DFT results

K2AuIBr4 [C2/m] by r2SCAN+rVV10 (remark: doubtful: it includes the strain energy of another functional's geometry) => ΔE$_{mix}$ vs. C2/m K$_{2}$AuI$_{5}$ and C2/m K$_{2}$AuBr$_{5}$ 3.687 meV/atom